rev-vdW-DF2 gives the reaction cyclo[C(CH2CH3)(O)CHCHCHCHCH]* + O* → cyclo[C(CH2CH3)(O)CHCCHCHCH]* + OH* on Ru(0001) (remark: this method missed its lab check) a reaction barrier referenced to the separately adsorbed reactants of 1.71 eV.
optB88-vdW//rev-vdW-DF2 predicts that the MoCl2* + H* → MoCl* + HCl* step on the (110) surface of Mo (remark: the same calculation in rev-vdW-DF2 missed its lab check; probably too high; only an estimate, as no saddle converged) has a reaction barrier referenced to the separately adsorbed reactants of 3.07 eV.